Calculated properties

ScFeC₂ (P6₃/mmc, No. 194), double counting: fixed, bands: pbesol, kelvin: 300 by PBEsol+DMFT at 300 K with a fixed double counting, paramagnetic -> band gap of the paramagnetic state from DMFT 0.0 eV, effective mass enhancement from dynamical mean-field theory 2.26, Sommerfeld coefficient γ per formula unit from DMFT 17.6 mJ/(mol K²), DMFT long-time local moment along one axis in the paramagnetic state, maximum over sites 0.70 Bohr magnetons, largest instantaneous local magnetic moment along one axis from DMFT 1.95 Bohr magnetons
CoNi₃Al₄ (Im3̄m, No. 229), double counting: fixed, bands: r2scan, kelvin: 600 by r²SCAN+DMFT at 600 K with a fixed double counting, paramagnetic -> band gap of the paramagnetic state from DMFT 0.0 eV, effective mass enhancement from dynamical mean-field theory 1.41, Sommerfeld coefficient γ per formula unit from DMFT 14.5 mJ/(mol K²), DMFT long-time local moment along one axis in the paramagnetic state, maximum over sites 0.35 Bohr magnetons, largest instantaneous local magnetic moment along one axis from DMFT 1.31 Bohr magnetons
WMoFe2 (R3m), double counting: fixed, bands: pbesol, kelvin: 600 by PBEsol+DMFT at 600 K with a fixed double counting, paramagnetic -> band gap of the paramagnetic state from DMFT 0.0 eV, effective mass enhancement from dynamical mean-field theory 1.83, Sommerfeld coefficient γ per formula unit from DMFT 28.3 mJ/(mol K²), DMFT long-time local moment along one axis in the paramagnetic state, maximum over sites 0.96 Bohr magnetons, largest instantaneous local magnetic moment along one axis from DMFT 2.05 Bohr magnetons
Sc₂VN₃ (C2/m, No. 12), double counting: fixed, bands: pbesol, kelvin: 600 by PBEsol+DMFT at 600 K with a fixed double counting, paramagnetic -> band gap of the paramagnetic state from DMFT 0.0 eV, effective mass enhancement from dynamical mean-field theory 2.18, Sommerfeld coefficient γ per formula unit from DMFT 18.4 mJ/(mol K²), DMFT long-time local moment along one axis in the paramagnetic state, maximum over sites 1.02 Bohr magnetons, largest instantaneous local magnetic moment along one axis from DMFT 1.94 Bohr magnetons
WMn2B4 (Immm), double counting: fixed, bands: r2scan, kelvin: 600 by r²SCAN+DMFT at 600 K with a fixed double counting, paramagnetic -> band gap of the paramagnetic state from DMFT 0.0 eV, local magnetic moment at long times in dynamical mean-field theory 1.28 Bohr magnetons, instantaneous local moment (DFT+DMFT) 2.23 Bohr magnetons
V8B (Cmcm), double counting: fixed, bands: r2scan, kelvin: 600 by r²SCAN+DMFT at 600 K with a fixed double counting, paramagnetic -> band gap of the paramagnetic state from DMFT 0.0 eV, effective mass enhancement from dynamical mean-field theory 1.29, Sommerfeld coefficient γ per formula unit from DMFT 38.3 mJ/(mol K²), DMFT long-time local moment along one axis in the paramagnetic state, maximum over sites 0.30 Bohr magnetons, largest instantaneous local magnetic moment along one axis from DMFT 1.90 Bohr magnetons
YFeRhSi₂ (P4/nmm, No. 129), double counting: fixed, bands: pbesol, kelvin: 600 by PBEsol+DMFT at 600 K with a fixed double counting, paramagnetic -> band gap of the paramagnetic state from DMFT 0.0 eV, effective mass enhancement from dynamical mean-field theory 1.60, Sommerfeld coefficient γ per formula unit from DMFT 13.4 mJ/(mol K²), DMFT long-time local moment along one axis in the paramagnetic state, maximum over sites 0.80 Bohr magnetons, largest instantaneous local magnetic moment along one axis from DMFT 1.90 Bohr magnetons
Ni₇Cu (Fm3̄m, No. 225), u: 6.0, double counting: fixed, bands: pbesol, kelvin: 600 by PBEsol+DMFT at 600 K with U = 6 eV and a fixed double counting, paramagnetic -> band gap of the paramagnetic state from DMFT 0.0 eV, effective mass enhancement from dynamical mean-field theory 1.70, Sommerfeld coefficient γ per formula unit from DMFT 98.7 mJ/(mol K²), DMFT long-time local moment along one axis in the paramagnetic state, maximum over sites 0.30 Bohr magnetons, largest instantaneous local magnetic moment along one axis from DMFT 1.03 Bohr magnetons